Computed values

Task: estimate the RPBE ΔSCF on r²SCAN+rVV10 geometries result for a surface Ru atom (bonded to H and 9 Ru; level with the adsorbate-free surface's top heavy atom) beside intact adsorbed SiH3(NiPr2) on uncovered (0001) face of ruthenium (coverage 0.99 × 10¹⁴ cm⁻²) (remark: its lab check passed, but had no case like this; at best metastable, as a reacted form is lower).
Answer: core-level Ru 3d5/2 binding energy (from the Fermi level, calibrated to one measured line) 279.67 eV and core-level Ru 3d5/2 binding-energy shift (relative to the substrate's own line) -0.33 eV